Calculated properties

MACE-MPA-0 (machine-learned potential) gives lanthanum bismuth iron oxide (LaBiFe2O6) in Pmn21 a bulk modulus of 152 GPa.
PET-OMat-S (machine-learned potential) predicts that intermetallic AgLi8 in I4/mmm has a bulk modulus of 17 GPa.
PET-OMat-S (machine-learned potential) predicts that Co2IrPd in P21/m has a bulk modulus of 201 GPa.
PET-OMat-S (machine-learned potential) predicts that Zr3Si5C8 in P3m1 has a bulk modulus of 165 GPa.
r2SCAN+D3(BJ) gives ScOBr in Pmmn a bulk modulus of 38 GPa.
EAM (force field) predicts that intermetallic CoPd2 in Cmcm has a bulk modulus of 202 GPa.
MEAM (force field) predicts that intermetallic MnFeCoNi in R3m has a bulk modulus of 180 GPa.
SevenNet-l3i5 (machine-learned potential) gives cesium sodium iridium chloride (Cs2NaIrCl6) in Fm-3m a bulk modulus of 20 GPa.
Stillinger-Weber (force field) predicts that Hg5SSeTe3 in R3m has a bulk modulus of 48 GPa.
DFT-PBEsol gives intermetallic Ni2Cu3 in Immm a bulk modulus of 193 GPa.
r2SCAN+D3(BJ) predicts that chromium bromide (CrBr2) in Cmc21 (remark: not the ground state) has a bulk modulus of 20 GPa.
rev-vdW-DF2 gives TeAsI in C2/m a bulk modulus of 21 GPa.
PET-OMat-S (machine-learned potential) predicts that Pb2MgSeTe2 in I4/mmm has a bulk modulus of 33 GPa.
PET-OMat-S (machine-learned potential) predicts that zirconium vanadium germanide (Zr2VGe6) in C222 has a bulk modulus of 117 GPa.
DFT-PBEsol predicts that intermetallic MnRh2Cd4 in P4/mmm (in the unit cell of MnRh2Ga4) has a bulk modulus of 305 GPa.
PET-OMat-S (machine-learned potential) gives ZrHfCu in I4mm a bulk modulus of 106 GPa.
Stillinger-Weber (force field) gives ordered Cd0.25Zn0.75Se in I-42m a bulk modulus of 64 GPa.
DFT (r2SCAN) predicts that intermetallic MnCo2Mg3 in P4/mmm (in the unit cell of MnCo2Tl3) has a bulk modulus of 35 GPa.
EAM (force field) predicts that TaMo in Fd-3m (on the lattice of WMo) has a bulk modulus of 275 GPa.
DFT (r2SCAN) predicts that intermetallic Al3MoRu2 in P4/mmm has a bulk modulus of 205 GPa.
PET-MAD-S 1.6 (machine-learned potential) predicts that Mg3CuZn2CdSi2 in Amm2 has a bulk modulus of 73 GPa.
DFT-PBEsol predicts that PbBi2O6 in P-31m (on the lattice of CaBi2O6) has a bulk modulus of 117 GPa.
DFT (r2SCAN) gives SrPtTeO6 in P312 a bulk modulus of 108 GPa.
PET-MAD-S 1.6 (machine-learned potential) predicts that HfZrGa2 in P21/c has a bulk modulus of 114 GPa.